We ran r2SCAN on PbCu(CO3)2 [P-1] and found that its electron DOS effective mass is 16 mₑ, its effective density of states at the conduction band edge at 300 K is 1.6e+21 cm^-3, its energy of the next same-spin conduction band above the lowest conduction band is 2.81 eV, its hole effective mass mh* is 3.7 mₑ, its valence-band density-of-states effective mass is 4.5 mₑ and its valence-band effective DOS at 300 K is 2.4e+20 cm^-3.
We ran r2SCAN on TbCoGa [Pnma] and found that its mean atomic volume is 17.7 Å3/atom.
When Ca3BiI3 [Pm-3m] is calculated with r2SCAN+rVV10, the NN Ca–Bi separation is 3.18 Å and the NN Ca–I separation is 3.18 Å.
We ran r2SCAN+SOC on RaPb2Se3 [Immm] and found that its valence-band spin splitting is 0.00 meV, its linear spin-splitting coefficient for holes is 0.00 eV Å, its conduction band spin-splitting energy is 0.00 meV and its linear spin-splitting coefficient of the conduction band is 0.00 eV Å.
We ran r2SCAN+SOC on Sr6CeO8 [Fm-3m] and found that its valence-band spin splitting is 0.00 meV, its linear spin-splitting coefficient for holes is 0.00 eV Å, its conduction band spin-splitting energy is 0.00 meV and its linear spin-splitting coefficient of the conduction band is 0.00 eV Å.
We ran r2SCAN on Y3PdGe3 [C2/m] and found that its R(450 nm) is 44 %, its R(550 nm) is 44 %, its R(633 nm) is 43 % and its R(650 nm) is 43 %.
We ran r2SCAN on In5S5Cl [P21/m] and found that its electric field gradient (EFG) Vzz at chlorine nuclei is -6.42 ×10²¹ V/m², its Cl-site field-gradient asymmetry parameter is 0.49, its magnitude of the Cl quadrupole coupling constant is 12.7 MHz and its highest nuclear quadrupole resonance frequency of chlorine is 6.59 MHz.
We ran r2SCAN+rVV10 shifted to the HSE06 gap on C12H14O4Zn [Cc] and found that its refractive index for 589 nm light polarised at an angle of 38° to the a-axis is 1.62, its refractive index along the b axis at 589 nm is 1.68 and its refractive index at 39° from [001] at a wavelength of 589 nm is 1.70.
When V6RhIr [Pm-3] is calculated with r2SCAN, the N(EF) including spin-orbit coupling is 0.49 per eV per atom and the cohesive energy Ec including the spin-orbit interaction is 5.40 eV/atom.
When La2Ni2Zn [Immm] is calculated with r2SCAN, the La 5d partial density of states at the Fermi level per eV per La atom is 0.96, the La 4f partial density of states at the Fermi level per eV per La atom is 0.097, the Ni 3d partial density of states at the Fermi level per eV per Ni atom is 0.48 and the Zn 3d partial density of states at the Fermi level per eV per Zn atom is 0.011.
When CuZn [Pnma] is calculated with r2SCAN, the avg. Bader charge (Cu) is -0.15 e and the avg. Bader charge (Zn) is 0.15 e.
When Ta3S4 [P63/m] is calculated with r2SCAN, the CIELAB lightness is 70, the a* value is 2, the CIELAB yellow-blue coordinate b* is -1 and the metric chroma C*ab is 2.